DFT results

hexagonal lanthanum sesquioxide (No. 164), pair made of Al substituting for La and N substituting for O, charge +2, spin 1/2, on the O site with 4 La at a mean 2.39 Å, about C1 symmetry, nucleus: La with 7 O at 2.39 to 2.75 Å, 5.42 Å from the atom with the most spin; PBEsol on HSE06 geometries (remark: the isotropic part lacks core polarization); ¹³⁹La isotropic hyperfine coupling constant: 9.28 MHz; anisotropic ¹³⁹La hyperfine coupling constant b (A∥ = a + 2b): 2.55 MHz